With r2SCAN+rVV10, we obtain for a (100)-oriented surface of tetragonal W8Cr (I4/mmm, No. 139) (9.4 Å thick) a workfunction of 4.35 eV.
Calculations on tetragonal Ga2Al5Sb7 (I-4m2, No. 119) with SG4 yield a calculated maximum gap around the Fermi energy of 0.710 eV and a calculated energy separation between the highest filled and lowest empty states of 0.710 eV.
Calculations on a (001)-oriented surface of orthorhombic Sc3SeS2 (Immm, No. 71) (11.1 Å thick) with DFT-PBEsol yield a workfunction of 3.01 eV.
Calculations on Cl substituting for Se in BaLaCuS2Se (Cmcm) (1 in 6) with DFT-PBEsol yield a substitution energy of 0.18 eV.
Calculations on a (110)-oriented surface of tetragonal Nb2CrRu (P4/mmm, No. 123) (4.4 Å thick) with mBEEF (remark: doubtful: it includes the strain energy of another functional's geometry) yield an E_surf of 2.42 J/m2.
Calculations on rhombohedral Sc4Ni2ZnGa (R-3m, No. 166) with DFT-r2SCAN yield a calculated band gap E_g of 0.00 eV.
With DFT-r2SCAN, we obtain for the Cl_F defect in orthorhombic lanthanum sulfofluoride (Pnma, No. 62) (1 of 8 replaced) a unit-cell parameter a of 6.970 Å, a b lattice parameter of 4.269 Å, a c lattice constant of 9.231 Å, a mean dopant-site bond length (CN = 3) of 2.912 Å and a ΔV/V (per-atom volumes) of 1.029 %.
Calculations on a sheet of In2Ga2S3Se (Cm) (1 layer) with DFT (LDA) (remark: doubtful) yield a conduction band minimum below the vacuum level of 4.33 eV.
With LDA+U, we obtain for the V_Re^× defect in trigonal nickel(II) perrhenate (P-3m1, No. 164) (supercell size: 33 atoms) a total magnetic moment per cell of 7 μ_B and a maximum local spin moment of 1.728 μ_B.
Calculations on tetragonal V2Fe3Al (P4/mmm, No. 123) with AM05 yield a calculated band gap E_g of 0.00 eV.
Calculations on a (110)-oriented surface of orthorhombic La3Ir3Ga2 (Cmcm, No. 63) (7.8 Å thick) with DFT-r2SCAN yield a density of states within about 0.2 eV of the Fermi energy of 0.619 states/eV per atom.
Calculations on a (11-20)-oriented surface of rhombohedral Zn2In2O5 (R3m, No. 160) (5.2 Å thick) with MACE-MPA-0 (machine-learned potential) yield an E_surf of 0.93 J/m2.
Calculations on a (101) film of Ti3RuZn2 (slab thickness ca. 9 Å, Miller indices {310} in the underlying cubic lattice, Nb substitution at the outermost Ti positions) with WC yield a workfunction of 3.64 eV.
With TM, we obtain for monoclinic BaSrAs4F16 (C2/m, No. 12) (remark: doubtful: it includes the strain energy of another functional's geometry) a ΔE_f of -2.62 eV/atom.
With r2SCAN+SOC, we obtain for a (100)-oriented surface of tetragonal LaIr2GeSi (I4mm, No. 107) (12.4 Å thick) a calculated band gap E_g of 0.00 eV.
With optB88-vdW, we obtain for AgAuCu2In8 (I4/mmm) (remark: doubtful: it includes the strain energy of another functional's geometry) an E_mix (ref. AuCuIn4 and AgCuIn4, both P4/mmm) of 1.355 meV per atom.
Calculations on As substituting for Ge (site 2 of 3) in IrGe4 (P3121) (1 in 24) with DFT-HSE06 yield a density of states within about 0.4 eV of the Fermi energy of 0.154 states/eV per atom.
With PET-OMat-S (machine-learned potential), we obtain for a (001)-oriented surface of monoclinic LaIn3Bi2 (C2/c, No. 15) (18.4 Å thick) an E_surf of 0.29 J/m2.
Calculations on CsRbBr2F2 (I4mm) with DFT-PBEsol yield a bulk modulus B_0 of 20 GPa.
Calculations on the (100) surface of ScIn3AlN5 (Imm2) (5.1 Å film) with DFT-r2SCAN (remark: doubtful: the cell's symmetry or starting geometry may have kept it from a lower structure) yield a VBM depth below vacuum of 4.43 eV.
With DFT-HSE06, we obtain for a (100)-oriented surface of orthorhombic ZrTiN (Pmmn, No. 59) (9.5 Å thick) a workfunction of 2.81 eV.
With DFT-PBEsol, we obtain for the (10-10) surface of MgCuSb (P63mc) (3.7 Å film) an E_surf of 0.88 J/m2.
Calculations on LuNbSi (P4/nmm) with rSCAN yield a density of states within about 0.4 eV of the Fermi energy of 0.701 states/eV per atom.
With DFT-PBEsol, we obtain for the V_Ag^× defect (site 1 of 2) in orthorhombic CaAg2TeSe4 (Imma, No. 74) (32-atom supercell, elemental reference states) a ΔE_f of 0.57 eV.
Calculations on a (010)-oriented surface of monoclinic Nb2VSe4 (C2/m, No. 12) (6.9 Å thick) with DFT-HSE06 (remark: not the ground state; doubtful) yield a conduction band minimum below the vacuum level of 4.56 eV.
Calculations on a sheet of Sn4GeS4Se6 (Cm) (1 layer) with r2SCAN+D3(BJ)-ATM yield a cleavage energy E_cl of 0.24 J/m2.
With DFT-PBEsol, we obtain for a (10-10)-oriented surface of hexagonal Nb2V3Al (P63/mmc, No. 194) (12.7 Å thick) a density of states within about 0.2 eV of the Fermi energy of 1.151 states/eV per atom.
With WC, we obtain for the (001) surface of Au2Pd3Sn2 (C2/m) (13.0 Å film) a density of states within about 0.2 eV of the Fermi energy of 0.393 states/eV per atom.
Calculations on a (110)-oriented surface of tetragonal Hf4MoPd3 (P4/mmm, No. 123) (4.6 Å thick) with DFT-PBEsol yield a density of states within about 0.2 eV of the Fermi energy of 1.035 states/eV per atom.
With BLYP, we obtain for the V_O^× defect (6-fold site) in a sheet of H2Cd2O3 (supercell size: 28 atoms) a calculated maximum gap around the Fermi energy of 0.396 eV and a calculated energy separation between the highest filled and lowest empty states of 0.396 eV.
Calculations on monoclinic FeRu3P4 (C2, No. 5) with DFT-PBEsol yield a density of states within about 0.4 eV of the Fermi energy of 0.530 states/eV per atom, a G_H of 49.19 GPa, a Young's modulus (Voigt–Reuss–Hill average) of 137.4 GPa, a highest Gamma-point phonon wavenumber of the calculated cell of 417.8 cm-1, a Poisson's ratio (Voigt–Reuss–Hill average) of 0.396 and a polycrystalline P-wave velocity of 6.069 km s⁻¹.
With DFT-PBEsol, we obtain for a (11-20)-oriented surface of rhombohedral InAl3P2Sb2 (R3m, No. 160) (4.2 Å thick) an E_surf of 0.53 J/m2.